Computed values

| formula | space group | case | functional | remark | result |
|---|---|---|---|---|---|
| PdAu$_2$Sn$_4$ | R-3m, #166 | - | DFT-LDA | doubtful: it includes the strain energy of another functional's geometry | formation energy per atom -0.3 eV/atom |
| V$_3$Zn$_6$Al$_2$Ga | C2/m, #12 | at 6 GPa | r²SCAN | without LO-TO splitting | highest optical phonon frequency at Γ 380 cm^-1 |